DFT results

## Ag2Cr2SiS6 in C2/m, (010) surface, 10.2 Å film
hybrid DFT (HSE06) results
remark: not the ground state
calculated band gap E_g: 1.66 eV

## Sr6SeTe5(010) in C2/m, no. 12, 13.9 Å thick layer
GW (G₀W₀@PBEsol) results
calculated minimum direct energy gap: 3.058 eV

## Al2Ge2O7 in P2_1/m, no. 11, neutral O vacancy defect (VO) (site 5 of 5), periodic cell with 44 atoms
DFT (r2SCAN) results
mean outward relaxation of the nearest neighbours around the defect: 0.118 Å
max. displacement of host atoms: 0.309 Å

## Y3Ir2AgIn3 in P31m, no. 157, Ir-site Zn (ZnIr), on 1 of 6 sublattice sites
DFT (LDA) results
remark: doubtful: it includes the strain energy of another functional's geometry
substitution energy: 0.36 eV

## Ge5SiC2 in Pm, no. 6
DFT-PBEsol results
formation energy from the elements: 0.51 eV atom⁻¹

## triclinic CaSi2O5, Si-site Fe (FeSi) (site 5 of 5), on 1 of 8 sublattice sites
hybrid DFT (HSE06) results
lattice parameter a: 6.614 Å
b lattice parameter: 7.252 Å
lattice parameter c: 7.625 Å
average bond length at the dopant site (4 nearest neighbors): 1.773 Å
relative change in volume per atom: 2.196 %

## Rb2PdF3Br in Amm2, no. 38, neutral Rb vacancy defect (VRb), 28-atom supercell, referenced to the pure elements
DFT (r2SCAN) results
formation energy: 4.70 eV

## Ti2NbSi2 in P4/mbm, no. 127, Ti-site Sc (ScTi), on 1 of 12 sublattice sites
HSE03 results
density of states N(E) averaged over approximately E_F ± 0.4 eV: 0.449 states/eV per atom

## Cu2HgSiS3Te in Cm, no. 8, Hg-site Cd (CdHg), on 1 of 4 sublattice sites
hybrid DFT (HSE06) results
calculated max. energy gap near E_F: 1.275 eV
calculated HOMO-LUMO gap: 1.275 eV

## Zn5HgS6 in P1, no. 1
PET-MAD-S 1.6+D3(BJ) (machine-learned potential) results
formation energy from the elements: -0.77 eV atom⁻¹

## MgMnPd6(100) in I4mm, no. 107, 9.7 Å thick layer
hybrid DFT (HSE06) results
remark: doubtful: it includes the strain energy of another functional's geometry
surface energy: 1.45 J m⁻²

## Ta3W4Mo in P4/mmm, (110) surface, 11.3 Å film
hybrid DFT (HSE06) results
calculated band gap E_g: 0.00 eV

## Ti4GeC2Bi(11-20) in P-6m2, no. 187, 7.9 Å thick layer
hybrid DFT (HSE06) results
work function φ: 3.79 eV

## VMo2TaS8 in Imm2, neutral S vacancy (site 3 of 4), 24-atom cell
rVV10 results
density of states N(E) averaged over approximately E_F ± 0.4 eV: 0.362 states/eV per atom
spin polarisation of the electronic states near the Fermi level: -17.25 %
total spin magnetic moment of the cell: 3.217 μB
largest local spin magnetic moment μ_spin: 1.001 μB

## MgCdTe2 in C2/m, no. 12, neutral Cd-on-Te antisite (CdTe) (next to 4 Cd and 2 Mg), periodic cell with 48 atoms
OFR2 results
density of states N(E) averaged over approximately E_F ± 0.4 eV: 0.109 states/eV per atom

## Ga8PAs7 in R3, Ge substituting for Ga (site 2 of 4), 1 in 16
DFT-PBEsol results
remark: doubtful: it includes the strain energy of another functional's geometry
substitution energy: 0.88 eV

## MgGe2O5 in Pbam
SevenNet-0 (machine-learned potential) results
volume per atom: 10.4 Å³/atom

## Mg3Y3Rh2Zn in P31m, no. 157, Y-site Ti (TiY), on 1 of 9 sublattice sites
DFT-PBEsol results
density of states N(E) averaged over approximately E_F ± 0.4 eV: 0.689 states/eV per atom

## Y2RuIr3Ga4 in P-4m2, no. 115, neutral Ga vacancy defect (VGa) (site 2 of 3), periodic cell with 30 atoms
DFT-PBEsol results
density of states N(E) averaged over approximately E_F ± 0.4 eV: 0.614 states/eV per atom

## Rb2LiLuCl6 in Fm-3m, Se substituting for Cl, 8.33% Se
DFT-PBEsol results
total spin magnetic moment of the cell: 1 μB
largest local spin magnetic moment μ_spin: 0.552 μB

## CsHg2GaSe4, (001)-oriented film, approximately 9 Å thick, indexed in the unit cell of the ordered structure
hybrid DFT (HSE06) results
ionization energy: 6.18 eV

## Mg2Rh in Cmcm
hybrid DFT (HSE06) results
density of states N(E) averaged over approximately E_F ± 0.2 eV: 0.231 states/eV per atom

## InAl3PAs3 in P3m1, (11-20) surface, 4.0 Å film
DFT-PBEsol results
CBM depth below vacuum: 3.77 eV

## HfSnSi2O8 in Cmmm, no. 65, neutral Hf-on-Si antisite (HfSi), 24-atom supercell, referenced to the pure elements
hybrid DFT (HSE06) results
remark: doubtful
formation energy: -2.20 eV